## orthorhombic PdNO2F6 (No. 65)
PBEsol+DMFT results
largest long-lived d-shell local moment in the paramagnetic state: 0.734 Bohr magnetons
largest instantaneous d-shell magnetic moment: 1.385 Bohr magnetons